Calculations on a neutral Te vacancy in Mg3ZnS2Te2 (Cmm2) (32-atom cell, from the pure elements) with DFT-PBEsol yield a formation energy of 2.9 eV.
With DFT-PBE, we obtain for a neutral F vacancy (next to 1 Mg and 2 Ni) in MgNiF4 (Cmmm) (24-atom cell, from the pure elements) a formation energy of 4.3 eV.
With DFT-PBE, we obtain for neutral antisite Sc on the Lu sublattice in LuScNi2Sb2 (R3m, #160) (24-atom cell, from the pure elements) (remark: doubtful: it includes the strain energy of another functional's geometry) a formation energy of -0.2 eV.
With DFT-PBE, we obtain for a neutral P vacancy (site 3 of 3) in ordered AlP0.5As0.5 (Cm, #8) (36-atom cell, from the pure elements) (remark: doubtful) a formation energy of 4.0 eV.